Ga5MnSc2 [I4/mmm] / r2SCAN meta-GGA / occupation n_3d per Sc atom 2.1 / centre of gravity of the occupied Sc 3d states with respect to the Fermi energy -2.11 eV / occupation n_3d per Mn atom 5.5 / centre of gravity of the occupied Mn 3d states with respect to the Fermi energy -3.49 eV / occupation n_4s per Ga atom 1.1 / centre of gravity of the occupied Ga 4s states with respect to the Fermi energy -6.50 eV
NpSc3Se8Tl4 [R-3m] / r²SCAN+rVV10 / electric field gradient V_zz at Sc -0.59 ×10²¹ V/m² / asymmetry parameter of the electric field gradient at Sc 0.81 / size of the Sc NMR quadrupolar coupling C_Q 3.12 MHz / highest NQR transition frequency for Sc 0.622 MHz
Mn4Ti5 [P-3m1] / r2SCAN meta-GGA / reflectance at 450 nm 47 % / reflectance at 550 nm 45 % / reflectance at 633 nm 47 % / reflectance at 650 nm 47 %
GeSeY2 [R-3m] / r²SCAN+rVV10 / DOS at E_F 0.13 per eV per atom